Task: estimate the DD-RSH-CAM result for Zn2SeS [P-4m2].
Answer: theoretical DD-RSH-CAM band gap 3.38 eV

Task: estimate the DD-RSH-CAM result for Gd2S3-type Sc2O3 [Pnma].
Answer: theoretical DD-RSH-CAM band gap 4.90 eV
When Sc2O3 (Ia-3) is measured, the band gap is 5.9 eV (single crystal).